First-principles data

When the ZrSSe/SnS2 heterobilayer, ZrSSe top layer (Se-Zr-S from below) offset by 5/12 of the cell's long diagonal from AbC CbA stacking (sites lettered from the bottom, anions in capitals, strained to a common lattice, AbC AcB is at 1/3) is calculated with r2SCAN+rVV10 (remark: not checked against measurements), the energy relative to AbC AcB stacking is 6.37 meV per unit cell, the interlayer spacing between the facing atomic planes is 3.192 Å and the electrostatic potential step (vacuum above minus below) is 79.7 mV.
We ran r2SCAN+rVV10 on the ZrSSe/ZrSe2 heterobilayer, ZrSSe top layer (S-Zr-Se from below) offset by 5/12 of the cell's long diagonal from AbC CbA stacking (sites lettered from the bottom, anions in capitals, strained to a common lattice, AbC AcB is at 1/3) (remark: not checked against measurements) and found that its energy relative to AbC AcB stacking is 7.07 meV per unit cell, its interlayer spacing between the facing atomic planes is 3.162 Å and its electrostatic potential step (vacuum above minus below) is -54.9 mV.
When a HfSSe (Se-Hf-S from the bottom) on SnS2 bilayer in AbC CbA stacking (sites lettered from the bottom, anions in capitals, strained to a common lattice) is calculated with HSE06-D3(BJ) on r2SCAN+rVV10 geometries (remark: not checked against measurements; sensitive to the layer spacing, which this method didn't relax), the energy relative to AbC AcB stacking is 104.89 meV per unit cell.
When an antiparallel bilayer of MgI2 in AbC CbA stacking (sites lettered from the bottom, anions in capitals) is calculated with optB86b-vdW (remark: not checked against measurements; sensitive to the choice of valence shells), the energy relative to AbC AcB stacking is 71.10 meV per unit cell and the interlayer spacing between the facing atomic planes is 4.159 Å.
When a van der Waals heterobilayer of MgCl2 on PtS2, antiparallel, AbC CbA stacked (sites lettered from the bottom, anions in capitals, strained to a common lattice) is calculated with r2SCAN+rVV10 (remark: not checked against measurements), the energy relative to AbC AcB stacking is 55.31 meV per unit cell, the interlayer spacing between the facing atomic planes is 3.723 Å and the electrostatic potential step (vacuum above minus below) is 59.9 mV.
When a SnSSe (S-Sn-Se from the bottom) on HfSe2 bilayer in AbC CbA stacking (sites lettered from the bottom, anions in capitals, strained to a common lattice) is calculated with HSE06-D3(BJ) on r2SCAN+rVV10 geometries (remark: not checked against measurements; sensitive to the layer spacing, which this method didn't relax), the energy relative to AbC AcB stacking is 124.23 meV per unit cell.
When a bilayer of PtSSe (S-Pt-Se from the bottom) in AbC BaC stacking (sites lettered from the bottom, anions in capitals) is calculated with rev-vdW-DF2 (remark: not checked against measurements; sensitive to the choice of valence shells), the energy relative to AbC AcB stacking is -11.85 meV per unit cell and the interlayer spacing between the facing atomic planes is 2.770 Å.
We ran r2SCAN+rVV10 on an antiparallel bilayer of CdI2-type ZnBr2 on HfSe2 midway between AbC AcB and AbC BaC stacking (sites lettered from the bottom, anions in capitals, strained to a common lattice) (remark: not checked against measurements) and found that its energy relative to AbC AcB stacking is 15.94 meV per unit cell, its interlayer spacing between the facing atomic planes is 3.347 Å and its electrostatic potential step (vacuum above minus below) is 81.6 mV.